Calculations on arsenic replacing sulfur (As<sub>S</sub>) in Be<sub>2</sub>Zn<sub>3</sub>SSe<sub>4</sub> in I-4m2 (1 out of 5) with PBEsol (remark: doubtful: the moment doesn't fit the electron count, so bands are partly filled on this k-mesh) yield a total magnetization of the cell of 0.894 μB and a largest atomic spin magnetic moment of 0.217 μB.
With r2SCAN+D3(BJ), we obtain for a neutral Ba vacancy in Ba2AuO2Cl in R-3m (42-atom cell) a total magnetization of the cell of 2 μB and a largest atomic spin magnetic moment of 0.254 μB.